r²SCAN+rVV10 fit to orders, Monte Carlo run on CsMnI3 (cesium manganese iodide) (Pm-3m) finished: Néel point from a spin-model fit to magnetic orders = 105 K; vs observed: CsMnI3 (P63/mmc): Néel temperature = 8.2 K (lower of two transitions, ESR)
r²SCANh run on AsPtY (P6_3/mmc) finished: volume per atom = 20.0 Å3/atom
r2SCAN run on MgNa3NbO5 (P-1) finished: calculated E_gap = 4.14 eV
r²SCAN+rVV10 run on Bi3HgMg2Rb3 (Cmme) finished: shear modulus = 9 GPa, modulus of elasticity = 24 GPa
r2SCAN run on BeCoLuSi (Cmc2_1) finished: calculated density = 7.84 g/cm3, energy above the lowest-energy combination of other phases = 113 meV/atom, atomisation energy per atom = 4.85 eV/atom, Fermi-level density of states = 0.69 per eV per atom
r2SCAN run on BBeF5 (P31c) finished: clamped-ion dielectric permittivity ε(∞) = 1.54, frequency of the lowest-lying optic mode at the zone centre = 15 cm⁻¹, highest zone-centre phonon wavenumber with the longitudinal-optical (LO) correction = 1399 cm⁻¹
r2SCAN run on alpha-cesium chromium triiodide finished: volume per atom = 39.9 Å3/atom
r2SCAN run on CoGa2Mg (C2/m) finished: calculated E_gap = 0.00 eV
DD-r²SCANH run on Cl3Na7O2 (I4/mmm) finished: lowest direct band-to-band transition energy minus band gap in DD-r2SCANH = 0.00 eV
HSE06 run on CdHgTe2 (Cmmm) finished: calculated minimum vertical gap between the valence and conduction bands = 0.81 eV
r²SCAN+rVV10 run on RbSrAs (P4/nmm) finished: volume per atom = 38.8 Å3/atom
r²SCAN+rVV10 run on K2HfF6 (potassium hexafluorohafnate) (Cmcm) finished: magnetic moment per atom = 0.00 μ_B/atom
r²SCAN+U run on Fe2LiNbO6 (Fdd2), element: Li finished: average binding energy of interstitial Li = 2.67 eV/atom, average lithium insertion voltage = 2.67 V, volumetric strain ΔV/V0 due to filling with Li = 0.5 %, lithium atoms accommodated per host formula unit = 0.5, E_hull of the Li-filled phase (that phase excluded from the hull) = 89 meV/atom
HSE06 run on Cs4FI3 (I-4m2) finished: calculated minimum vertical gap between the valence and conduction bands = 4.64 eV
r2SCAN run on MnO3V (Cc) finished: max. atomic moment = 3.35 Bohr magnetons, μ0M = 0.00 T, energy gain of the FM state over the most stable alternative spin configuration = -8 meV per magnetic atom
PBE run on BrMnS2Sb (C2/m) finished: calculated density = 4.53 g/cm3, energy above the lowest-energy combination of other phases = 23 meV/atom, atomisation energy per atom = 3.32 eV/atom